Computed values

[r2SCAN+rVV10 shifted to the HSE06 gap] Cs3DyEr2Se6 (C2/m): refractive index at 589 nm normal to the ab plane = 2.36, b-axis refractive index at 589 nm = 2.45, refractive index along the a axis at 589 nm = 2.45
[r2SCAN shifted to the HSE06 gap] Sm7VO4Se8 (Pbam): refractive index along the a axis at 589 nm = 2.57, b-axis refractive index at 589 nm = 2.38, c-axis refractive index at 589 nm = 2.53
[r2SCAN+rVV10 shifted to the HSE06 gap] CeSe4Br6 (P-1): index of refraction at 52° to the b-axis for a wavelength of 589 nm = 2.14, principal refractive index at 589 nm (axis inclined 45° to c) = 3.28, index of refraction at 39° to the b-axis for a wavelength of 589 nm = 3.16
[r2SCAN shifted to the HSE06 gap] YAgO3 (Pbcm): refractive index along the a axis at 589 nm = 2.34, b-axis refractive index at 589 nm = 2.58, c-axis refractive index at 589 nm = 2.87
[r2SCAN+rVV10 shifted to the HSE06 gap] Cu(NH3)2Cl2 (Cmcm): refractive index along the a axis at 589 nm = 1.74, b-axis refractive index at 589 nm = 1.90, c-axis refractive index at 589 nm = 1.74
[r2SCAN shifted to the HSE06 gap] K2CeO3 (C2/m): refractive index at 589 nm normal to the ab plane = 1.83, b-axis refractive index at 589 nm = 1.94, refractive index along the a axis at 589 nm = 1.95
[r2SCAN shifted to the HSE06 gap] Mg2AlTaN4 (Pmn21): refractive index along the a axis at 589 nm = 2.23, b-axis refractive index at 589 nm = 2.19, c-axis refractive index at 589 nm = 2.27
[r2SCAN shifted to the HSE06 gap] K2BaZn2O4 (C2/m): refractive index for 589 nm light polarised at an angle of 14° to the a-axis = 1.77, b-axis refractive index at 589 nm = 1.82, principal refractive index at 589 nm (axis inclined 54° to c) = 1.88
[r2SCAN+rVV10 shifted to the HSE06 gap] Ca(SCN)2·4H2O (P3221): refractive index perpendicular to the c axis at 589 nm = 1.76, c-axis refractive index at 589 nm = 1.73
[r2SCAN shifted to the HSE06 gap + SOC] KTlPbSe2 (C2/m): refractive index for 589 nm light polarised at an angle of 25° to the a-axis = 3.11, b-axis refractive index at 589 nm = 3.70, principal refractive index at 589 nm (axis inclined 54° to c) = 3.44
[r2SCAN shifted to the HSE06 gap + SOC] TlSr2AtO6 (R3): refractive index perpendicular to the c axis at 589 nm = 3.18, c-axis refractive index at 589 nm = 3.08
[r2SCAN shifted to the HSE06 gap] Tm2O2Se (P-3m1): refractive index perpendicular to the c axis at 589 nm = 2.29, c-axis refractive index at 589 nm = 2.33
[r2SCAN+rVV10 shifted to the HSE06 gap] Sr2InAlSe5 (Cmc21): refractive index along the a axis at 589 nm = 2.74, b-axis refractive index at 589 nm = 2.69, c-axis refractive index at 589 nm = 2.76
[r2SCAN shifted to the HSE06 gap] La4N2S3 (Pnnm): refractive index along the a axis at 589 nm = 2.63, b-axis refractive index at 589 nm = 2.68, c-axis refractive index at 589 nm = 2.64
[r2SCAN+U shifted to the HSE06 gap] CeZr2F11 (Ibam): refractive index along the a axis at 589 nm = 1.49, b-axis refractive index at 589 nm = 1.50, c-axis refractive index at 589 nm = 1.49
[r2SCAN shifted to the HSE06 gap] Bi2NpMoO8 (Cmmm): refractive index along the a axis at 589 nm = 2.87, b-axis refractive index at 589 nm = 2.81, c-axis refractive index at 589 nm = 2.87
[r2SCAN shifted to the HSE06 gap] AlCr2VS6 (R3): refractive index perpendicular to the c axis at 589 nm = 3.24, c-axis refractive index at 589 nm = 3.60
[r2SCAN+U shifted to the HSE06 gap] orthorhombic perovskite sodium iron trifluoride: refractive index along the a axis at 589 nm = 1.49, b-axis refractive index at 589 nm = 1.48, c-axis refractive index at 589 nm = 1.48
[r2SCAN+rVV10 shifted to the HSE06 gap] Ba3V2Se3S4 (P63): refractive index perpendicular to the c axis at 589 nm = 2.85, c-axis refractive index at 589 nm = 1.35
[r2SCAN+U shifted to the HSE06 gap] KMnGeF5 (C2/c): b-axis refractive index at 589 nm = 1.55, refractive index for 589 nm light polarised at an angle of 23° to the a-axis = 1.57, principal refractive index at 589 nm (axis inclined 48° to c) = 1.58
[r2SCAN+rVV10 shifted to the HSE06 gap] C16H16Cl2N4O6 (P-1): refractive index for 589 nm light polarised at an angle of 37° to the a-axis = 1.58, index of refraction at 27° to the b-axis for a wavelength of 589 nm = 1.84, principal refractive index at 589 nm (axis inclined 44° to c) = 2.02
[r2SCAN shifted to the HSE06 gap] La2N2Se (C2/c): refractive index at 589 nm nearly normal to the bc plane = 3.02, b-axis refractive index at 589 nm = 3.24, principal refractive index at 589 nm (axis inclined 9° to c) = 3.24
[r2SCAN+U shifted to the HSE06 gap] Li3Al2CrO6 (C2/m): refractive index at 589 nm normal to the ab plane = 1.75, refractive index along the a axis at 589 nm = 1.82, b-axis refractive index at 589 nm = 1.82
[r2SCAN+U shifted to the HSE06 gap] Ba3Ti4O9 (C2): b-axis refractive index at 589 nm = 2.85, refractive index for 589 nm light polarised at an angle of 41° to the a-axis = 3.08, principal refractive index at 589 nm (axis inclined 19° to c) = 3.45